tetragonal ordered NiVSi1.5Ge0.5 (space group P4mm) was studied in DFT-r2SCAN, where its DOS within ~0.2 eV of EF equals 0.627 states/eV per atom.
Hf3GaN2 (space group Immm) was studied in DFT-r2SCAN, where its DOS within ~0.2 eV of EF equals 0.264 states/eV per atom.
monoclinic Zr2Nb2Ge3 (space group C2/m) ((001) plane strained biaxially by +0.75%) was studied in DFT-HSE06, where its DOS within ~0.2 eV of EF equals 0.334 states/eV per atom, its strain energy per atom equals 1.578 meV per atom and its mean biaxial stress (tension positive) equals 1.844 GPa.
tetragonal Pd6SbTe2 (space group I4mm) ((001) plane strained biaxially by +0.5%) was studied in DFT-PBEsol, where its DOS within ~0.2 eV of EF equals 0.555 states/eV per atom, its strain energy per atom equals 0.067 meV per atom and its mean biaxial stress (tension positive) equals 0.449 GPa.
Within DFT-r2SCAN, MoCr3 (space group Cmcm) is found to have a DOS within ~0.2 eV of EF of 0.669 states/eV per atom.
Within rVV10, tetragonal Nb2Se (space group P4/nmm) ((001) plane strained biaxially by -2%) is found to have a DOS within ~0.2 eV of EF of 0.795 states/eV per atom, a strain energy per atom of 15.27 meV per atom and a mean biaxial stress (tension positive) of -5.878 GPa.
tetragonal ruthenium dioxide (space group P42/mnm) was studied in DFT-HSE06, where its DOS within ~0.2 eV of EF equals 0.182 states/eV per atom.
When Fe0.5Ni0.5 (alloy, Fm-3m) is measured, the ordered moment is 2.54 μB (single crystal, for Fe, 300 K, disordered, neutron scattering). Within revTPSS, NiFe (space group P4/nmm) is found to have a DOS within ~0.2 eV of EF of 0.848 states/eV per atom, an average Fermi velocity of 3.283 10⁵ m/s, a spin polarisation of the electronic states near the Fermi level of -38.13 % and a largest atomic spin magnetic moment of 2.474 μB.
Within DFT-r2SCAN, orthorhombic ordered PbMg0.5Zn0.5Se2 (space group Pmmm) is found to have a DOS within ~0.2 eV of EF of 0.131 states/eV per atom.
rhombohedral NbMoTe4 (space group R3m) (at p = 1.5 GPa) was studied in vdW-DF2, where its DOS within ~0.2 eV of EF equals 0.515 states/eV per atom.
Nb8Ru (space group I4/mmm) (+1% uniaxial strain along [100]) was studied in DFT (LDA), where its DOS within ~0.2 eV of EF equals 0.974 states/eV per atom.
Within r²SCAN+SOC, orthorhombic HfZr2CoNi2Al3 (space group Amm2) ((001) plane strained biaxially by -1%) is found to have a DOS within ~0.2 eV of EF of 0.609 states/eV per atom, a strain energy per atom of 2.366 meV per atom and a mean biaxial stress (tension positive) of -2.355 GPa.